Simulation summary

Compound, Symmetry, Functional, Result
orthorhombic ZrIrP, Pnma, DFT-PBEsol, bulk modulus 239 GPa
tetragonal Nb₇Ru, I4/mmm, DFT (r2SCAN), formation energy -0.15 eV/atom